Simulation summary

Compound  Space group  Functional  Vibrational Helmholtz free energy at 50 K [meV/atom]  Vibrational Helmholtz free energy at 100 K [meV/atom]  Vibrational Helmholtz free energy at 200 K [meV/atom]  Vibrational Helmholtz free energy at 298 K [meV/atom]  Vibrational Helmholtz free energy at 600 K [meV/atom]  Vibrational Helmholtz free energy at 1000 K [meV/atom]
SrB5O7F3  Cmc21  r²SCAN  115  113  107  96  34  -96
TiMn$_3$Se$_6$  #146  r²SCAN  25  21  -2  -35  -182  -436